DFT results

At the LAK on r2SCAN geometries level, an O atom (neighbours In at 2.11 Å (which has 5 O), In at 2.26 Å (5 O), In at 2.26 Å (5 O), In at 2.62 Å (6 O); 2.75 Å from the defect) at an O vacancy (charge 0; the missing O was bonded to 3 In; nearest metals In at 1.5 Å, In at 2.0 Å, In at 2.3 Å, In at 3.4 Å and In at 3.6 Å) in amorphous In2O3 (remark: such values missed their lab check; a learned potential made the glass; it may ionize in a larger cell) shows a quadrupole coupling C_Q of ¹⁷O of -3.64 MHz and a field-gradient asymmetry η of 0.64.
At the HSE06 on r2SCAN geometries level, an O atom (bonded to 2 In and 1 Zn at 2.00 to 2.09 Å) in low-density a-InGaZnO4 model with ρ = 4.75 g·cm⁻³ (no defects, quench #6) (remark: such values missed their lab check; a learned potential made the glass) shows a quadrupole coupling C_Q of ¹⁷O of 4.97 MHz.
At the r2SCAN+rVV10 level, a free-standing (110) slab of tetragonal (P42/nmc) Hf0.5Zr0.5O2 with 6 cation layers (indexed using lattice parameters 3.6, 3.6 and 5.2 Å, Hf planes alternating with Zr planes, 1 O-to-NH exchange(s) per 26 Å² on each of the two surfaces) (remark: not checked against measurements; it may have no barrier to the lower form; sensitive to the arrangement of H; only metastable) shows a magnitude of the difference between its faces' vacuum levels of 0.01 eV and a change in ionisation energy from the bare film (from the bulk band edge, mean of both faces) of -1.15 eV.
At the rev-vdW-DF2 level, CH3CCH on Si-terminated NiSi2(111) shows a zero-point energy change on adsorption of 0.08 eV, a net Bader charge on the adsorbate of -1.38 e, a work function change on adsorption (one adsorbate per 1.15 nm²) of -0.38 eV and a highest harmonic wavenumber of the adsorbate of 2995 cm-1.
At the r²SCAN level, iridium (Fm-3m) (pure shear stress on the (001) plane in the [100] direction) (remark: past the first instability in r2SCAN) shows a true shear stress (at 12.2% shear strain) of 26.4 GPa, a true shear stress (at 14% shear strain) of 26.8 GPa, a true shear stress (at 15.8% shear strain) of 26.1 GPa and a true shear stress (at 17.5% shear strain) of 24.2 GPa.
According to GGA-PBEsol, TiO2:N,H (rutile, 1 N_O + 1 H_i in 16 f.u.) (lowest-energy arrangement identified, zero stress, space group Cm (No. 8), axes of the ideal rutile cell with a ≤ b) (remark: the same calculation in PBEsol on the r2SCAN+rVV10 structure missed its lab check; the rutile cell can't hold a distortion that may lower it) has an optical permittivity along a of 7.27, an optical permittivity along b of 7.33 and an optical permittivity along c of 8.74.
At the optB88-vdW//rev-vdW-DF2 level, the reaction Rh(acac)(cod)* → Rh(cod)* + acac* on Rh(211) (acac: acetylacetonate, cod: 1,5-cyclooctadiene) (remark: the same calculation in rev-vdW-DF2 missed its lab check; DFT didn't follow the whole path) shows an activation barrier from the adsorbed reactant of 0.29 eV and an energy of the transition state relative to the gas-phase reactant of -2.72 eV.
According to B2GP-PLYP-D3(BJ)//ωB97X-D3(BJ), the gas-phase dissociation Rh(CO)2(NO) → Rh(CO)(NO) + CO (remark: not checked against measurements) has a bond dissociation energy at 0 K of 1.03 eV.